Computed values

HfTiRh6In4 (Amm2) by DFT (r2SCAN) => maximum distance from Rh to its first-shell neighbors 3.429 Å
RhAlCu2 (Pmm2, no. 25) by DFT (r2SCAN) => maximum distance from Rh to its first-shell neighbors 2.736 Å